We ran PBE on hexagonal YRu3B2 (P6/mmm) and found that its DOS within ~0.4 eV of E_F is 0.667 states/eV per atom.